First-principles data

Within r2SCAN+D3(BJ), a (010)-oriented ordered Ba0.5Ca1.5Ge surface (Pmc2_1, #26) (9.0 Å slab) is found to have an electron affinity (EA) of 2.35 eV. Within r2SCAN+D3(BJ)-ATM, Cu2CdGeTe4 (I-42m) is found to have a calculated largest eigenvalue gap in the neighborhood of the Fermi level of 0.389 eV and a calculated HOMO-LUMO gap of 0.179 eV. Within DFT (LDA), a free-standing 2D crystal of S3SnTeZr (remark: doubtful: the cell and its end members may not have kept one structure) is found to have a mixing enthalpy ΔH_mix with respect to ZrSnTe4 and ZrSnS4 in the same 2D structure of -13.60 meV atom⁻¹. CrCl2I (Cmcm) was studied in r2SCAN+rVV10 (remark: not the ground state), where its V/N equals 28.4 Å³/atom. Within DFT-PBEsol, a (101)-oriented ordered PbS0.5Se0.5 surface (P4/nmm, #129) (12.3 Å slab) is found to have an electron affinity (EA) of 3.95 eV. Within hybrid DFT (HSE06), ordered Rb2S0.5Se0.5 (P4/mmm, #123) is found to have a calculated largest eigenvalue gap in the neighborhood of the Fermi level of 2.802 eV and a calculated HOMO-LUMO gap of 2.802 eV. Within MS0, the strontium calcium germanide SrCaGe (P-62m, #189) (remark: doubtful: it includes the strain energy of another functional's geometry) is found to have a formation energy per atom of -0.55 eV atom⁻¹. Bi incorporated on the Sb sublattice (site 2 of 3) in ordered CoAs0.25Sb0.75 (Pmm2, #25) (1 out of 12) was studied in HISS (remark: doubtful: the cells may be in different spin or electronic states, so their differences needn't come from the stated change), where its average DOS within approximately ±0.4 eV of the Fermi level equals 0.420 states/eV per atom. the lanthanum palladium germanide La2Pd5Ge2 (P4/mmm, #123) was studied in HSEsol, where its average DOS within approximately ±0.4 eV of the Fermi level equals 0.376 states/eV per atom. Ag incorporated on the In sublattice in Mg-In compound Mg7In (C2/m, #12) (1 out of 4) was studied in DFT (r2SCAN), where its a equals 6.306 angstrom, its unit-cell edge length b equals 6.299 angstrom, its unit-cell parameter c equals 9.459 angstrom, its ⟨d⟩ from the doped site to its 12 NNs equals 3.086 angstrom and its volume change per atom equals -1.382 %. AuPSe4 (P-1) was studied in r2SCAN+D3(BJ), where its a equals 6.006 angstrom, its unit-cell edge length b equals 7.298 angstrom and its unit-cell parameter c equals 8.083 angstrom. The neutral P vacancy (site 2 of 8) in indium gallium aluminum phosphide In3GaAl4P8 (Pm, #6) (32 atoms per supercell) was studied in DFT (LDA) (remark: doubtful), where its total magnetic moment per cell equals 0.001 μ_B and its maximum local spin moment equals 0.000 μ_B.